| compound | space group | functional | V/N [Å3/atom] |
|---|---|---|---|
| Ruddlesden-Popper Ba4Zr3S10 | I4/mmm | HSE | 26.3 |